DFT results

* the reaction CH3C(CH3)OH* → CH3C(CH3)O* + H* on Pt(111): harmonic transition-state theory on RPBE//rev-vdW-DF2 log10(kf/s⁻¹) at 200 °C 4.1, log10(kf/s⁻¹) at 300 °C 5.5, log10(kf/s⁻¹) at 400 °C 6.5, log10 of the reverse rate constant in s⁻¹ at 300 °C, per site at unit coverages 2.2
* the reaction CH3C(C)C(CH)CH3* → CH3C(C)C(C)CH3* + H* on Al/Ru-terminated RuAl(110): harmonic transition-state theory on r2SCAN+rVV10//rev-vdW-DF2 (remark: the same calculation in rev-vdW-DF2 missed its lab check on barriers; the slab's lower magnetic state isn't used) log10(kf/s⁻¹) at 200 °C 12.2, log10(kf/s⁻¹) at 300 °C 12.5, log10(kf/s⁻¹) at 400 °C 12.6, log10 of the reverse rate constant in s⁻¹ at 300 °C, per site at unit coverages 7.6
* reaction Ru(cymene)(chd)* → Ru(chd)* + cymene* on Ru(10-15) precovered with 5.9 NH per nm², 1.69 nm² cell, chd: 1,3-cyclohexadiene, cymene: p-cymene: harmonic transition-state theory on r2SCAN+rVV10//rev-vdW-DF2 (remark: the same calculation in rev-vdW-DF2 missed its lab check on clean surfaces' barriers; the layer rearranges into a higher form than its reference, and a lower one may exist; an adsorbate's ring lies on the surface, and has nearly left its metal; an adsorbed state may be short-lived; the barrier may be far too high, as the path may not begin at the reactant's lowest pose; the search may have missed a lower arrangement of the layer; may be too fast, as any rise to the separated fragments isn't counted) log10(kf/s⁻¹) at 200 °C -0.2, log10(kf/s⁻¹) at 300 °C 2.1, log10(kf/s⁻¹) at 400 °C 3.8
* H atom transfer from adsorbed CH₂CCH to the Al-terminated Ni₂Al₃(101̄1) surface, leaving CH₂CC*: harmonic transition-state theory on RPBE//rev-vdW-DF2 log10(kf/s⁻¹) at 200 °C -2.3, log10(kf/s⁻¹) at 300 °C 0.5, log10(kf/s⁻¹) at 400 °C 2.4, log10 of the reverse rate constant in s⁻¹ at 300 °C, per site at unit coverages 3.9
* N₂(ads) → 2 N(ads) on Ir(111) covered with 7.8 NH nm⁻², 1.03 nm² cell: harmonic transition-state theory on rev-vdW-DF2 (remark: this method missed its lab check on clean surfaces' barriers; the layer rearranges into a higher form than its reference, and a lower one may exist; the layer has a lower arrangement that the search missed) log10(kf/s⁻¹) at 200 °C -24.6, log10(kf/s⁻¹) at 300 °C -18.2, log10(kf/s⁻¹) at 400 °C -13.7
* reaction Hf(NH3)CpCl* → HfCpCl* + NH3* on Hf/N-terminated HfN(100): harmonic transition-state theory on RPBE//rev-vdW-DF2 log10(kf/s⁻¹) at 200 °C 10.2, log10(kf/s⁻¹) at 300 °C 10.6, log10(kf/s⁻¹) at 400 °C 11.0, log10 of the reverse rate constant in s⁻¹ at 300 °C, per site at unit coverages 3.6
* MoO₂I₂* → MoO₂I* + I* on Mo(111): harmonic transition-state theory on RPBE//rev-vdW-DF2 (remark: a bond is so stretched that an adsorbate may be little more than its pieces; it probably has a faster way to split) log10(kf/s⁻¹) at 200 °C 6.9, log10(kf/s⁻¹) at 300 °C 7.8, log10(kf/s⁻¹) at 400 °C 8.5
* decomposition of adsorbed Rh(CH₂CHCH₂)(CO)₂ to adsorbed Rh(CO)₂ and adsorbed CH₂CHCH₂ on Rh(111) with 7.9 preadsorbed O atoms per nm², 1.01 nm² cell: harmonic transition-state theory on rev-vdW-DF2 (remark: this method missed its lab check on clean surfaces' barriers; the layer rearranges into a higher form than its reference, and a lower one may exist; the search may have missed a lower arrangement of the layer; DFT didn't follow the whole path; may be too fast, as any rise to the separated fragments isn't counted) log10(kf/s⁻¹) at 200 °C -6.7, log10(kf/s⁻¹) at 300 °C -3.4, log10(kf/s⁻¹) at 400 °C -1.1, log₁₀ of the reaction probability per gas-surface collision at 300 °C, without blocking by the layer -5.0